First-principles data

gallium zinc oxide (amorphous, 2 Ga per 1 Zn), O atom (neighbours Ga at 1.89 Å (which has 4 O), Zn at 1.91 Å (3 O), Ga at 2.03 Å (3 O); 2.69 Å from the defect) at an O vacancy (charge 0; the missing O was bonded to 2 Ga and 1 Zn; nearest metals Ga at 1.5 Å, Ga at 1.7 Å, Zn at 2.6 Å, Zn at 3.2 Å and Ga at 3.6 Å) by r2SCAN with half a core hole (remark: such values missed their lab check; a learned potential made the glass) => shift in the O K-edge absorption threshold with respect to the same atom without the defect -0.35 eV, O K-edge absorption centroid shift relative to the same atom without the defect -0.23 eV
corundum (Al2O3), Ca_Al-Zr_Al associate, charge +2, spin 1, about C1 symmetry, nucleus: Al with 6 O at 1.80 to 2.19 Å, 2.19 Å from the atom with the most spin by r2SCAN on HSE06 geometries => ²⁷Al quadrupolar coupling constant -6.42 MHz, net unpaired spin inside the atomic Voronoi polyhedron -0.005 electrons